Simulation summary

Ca6SnSiO2 [P4/mmm, tetragonal] by HSE06 (remark: doubtful: it includes the strain energy of another functional's geometry) => energy of mixing from Ca3SnO and Ca3SiO in the Pm-3m structure 3.296 meV/atom
Ca12SnSi3O4 [Im-3m, cubic] by r2SCAN (remark: doubtful: the cell and its end members may not have kept one structure) => energy of mixing from Ca3SnO and Ca3SiO in the Pm-3m structure 2.640 meV/atom
Ca12Sn3SiO4 [Im-3m] by SCAN (remark: doubtful: it includes the strain energy of another functional's geometry) => energy of mixing from Ca3SnO and Ca3SiO in the Pm-3m structure 2.685 meV/atom